r2SCAN with half a core hole predicts that an O atom (neighbours Ga at 1.82 Å (which has 4 O), Zn at 1.94 Å (4 O), Zn at 1.98 Å (4 O); 2.89 Å from the defect) at an O vacancy (charge +2; the missing O was bonded to 3 Ga; nearest metals Ga at 2.3 Å, Ga at 2.6 Å, Ga at 2.8 Å, Ga at 2.8 Å and Zn at 2.9 Å) in a-InGaZnO (In:Ga:Zn = 1:3:2) (1 eV broadening, energy scale calibrated to ZnO's measured peak) (remark: such values missed their lab check; a learned potential made the glass) has an O K-edge absorption onset at a cross section of 0.25 Mb of 532.14 eV, an O K-edge XAS centroid (528–548 eV) of 538.88 eV, an O K-edge NEXAFS peak position (1st of 4) of 535.0 eV, an O K-edge absorption peak energy (2nd of 4 peaks) of 536.4 eV, a photon energy at the 3rd of 4 O K-edge absorption maxima of 543.0 eV and a X-ray absorption peak energy E_p (O K edge, 4th of 4 peaks) of 544.8 eV.